Computed values

formula	space group	system	theory	remark	result	experimental value
In₃GaAs₃P	P4/mmm	-	mTASK	-	density of states N(E) averaged over approximately EF ± 0.2 eV 0.468 states/eV per atom	-
Ti5Sn3	P63/mcm	-	DFT-r2SCAN	-	formation energy per atom -0.40 eV per atom	-
CoPdB₂	P2₁/c	uniaxial strain ε = -1% along [010]	DFT-PBEsol	-	cell parameter a 6.180 Å; cell length b 4.005 Å; unit cell dimension c 5.736 Å; D_calc 8.747 g/cm3; mean NN distance 1.962 Å; minimum first-shell coordination distance d_min of B 1.728 Å	-
AuIn3As2S2	P-4m2	on the lattice of AgIn3As2S2	TPSSh	doubtful: the run may have ended in a false, metastable or unconverged electronic or spin state	calculated band gap 0.29 eV	-
Zr2PdSi2	Immm	-	SOGGA	-	density of states N(E) averaged over approximately EF ± 0.2 eV 0.610 states/eV per atom; relative energy E_rel (reference: C2/m structure) 5.81 meV atom⁻¹	-
BaSrPb4O6	Amm2	-	optB88-vdW	-	calculated band gap 1.40 eV	-
CuCo	Pmma	-	TM	-	mean atomic volume 11.0 Å3/atom	-
4H-SiC	-	under +2.4% shear between [11̄00] and [0001]	DFT (LDA)	-	harmonic mean of the directional hole effective masses 0.662 m_0	unstrained SiC (4H, P63mc): hole mass = 1 m_e (300 K)
K₂LiAs	Cmcm	-	PET-MAD-S 1.6 (machine-learned potential)	-	formation energy per atom -0.59 eV per atom	-
BaLaTi2O5	P4/mmm	-	DFT-PBEsol	-	formation energy per atom -3.14 eV per atom	-
Lu3ScHfN4	Cm	+3% shear strain between [010] and [100]	DFT-PBEsol	-	calculated band gap 0.00 eV	-
AlBN2	P-4m2	+1.5% biaxial strain in the (110) plane	HSE06@PBE	-	calculated direct band gap 4.482 eV	-
PdIn₂	I4/mcm	-	HSE12s	doubtful	density of states N(E) averaged over approximately EF ± 0.2 eV 0.330 states/eV per atom	-
C₁₄N₂H₆SeS	P1	-	rVV10	without LO-TO splitting	highest-frequency Γ mode without LO–TO splitting 3130 cm^-1	-
WSn₂Se₆	P6̄m2	-	DFT (LDA)	-	density of states N(E) averaged over approximately EF ± 0.2 eV 0.300 states/eV per atom	-
Na₂SeO₄	Cmcm	-	HSE06@PBE	-	calculated band gap 5.50 eV	-